DFT results

When the second intermediate in the aqueous cleavage of the Ge-O bond of GeF3-OSiH3 (a cluster model of SiGe's oxide) by HF with H3O⁺ (3 further explicit waters, etchant at 1 mol/L, its parts already together, associative path; at this point: adduct) is calculated with ωB97M-V/SMD//B3LYP-D4, the WBI of the Ge–O bond to the leaving group is 0.59, the IAO partial charge of the central Ge is 1.85 e and the net atomic charge of the leaving O from IAO population analysis is -0.93 e.